{"compound": "Sn2GeSSe5", "system": "In on the Sn site (next to 2 S and 4 Se) in a sheet, 7.14% In", "method": "PBEsol", "remark": "doubtful", "net spin magnetisation per cell [μB]": 0.984}